Computed values

Calculations on the LaSr2F8(001) surface (Immm) (t_film = 18.2 Å) with vdW-DF3-opt2 yield a N(E) within ~0.2 eV of EF of 0.706 states/eV per atom.
Calculations on Mo5W4Nb (P4/mmm) with LDA yield a N(E) within ~0.2 eV of EF of 0.599 states/eV per atom.
Calculations on Rh3V (P6_3/mmc) with PBEsol yield a N(E) within ~0.4 eV of EF of 0.734 states/eV per atom.
With HSE06, we obtain for the La2H5(110) surface (I4_1/amd) (t_film = 7.8 Å) (remark: doubtful: it includes the strain energy of another functional's geometry) a γ_surf of 0.8 J/m2.
With PBEsol, we obtain for Mo substituting for Ti (MoTi) in Ni3Sn-type InTi3 (site fraction 1/18) a N(E) within ~0.4 eV of EF of 1.216 states/eV per atom.
With r2SCAN, we obtain for Al3AgTi2 (C2/m) a N(E) within ~0.4 eV of EF of 0.480 states/eV per atom.
Calculations on a neutral Ca monovacancy (VCa) (site 2 of 2) in CaF2 (P-62m) (calculated in a cell of 27 atoms) with SOGGA yield a calculated widest gap in the density of states around EF of 7.637 eV and a calculated electronic gap between occupied and empty levels of 0.000 eV. In the lab, undoped CaF2 (Fm-3m) shows a band gap of 11.6 eV (band edge from absorption shoulder above the 11.2 eV exciton peak, VUV optical spectroscopy).
Calculations on a (001) surface slab of Ni4Rh3 (film thickness ~12 Å, {100}-oriented with respect to the parent cubic axes) with LDA (remark: doubtful) yield a work function Φ of 5.6 eV.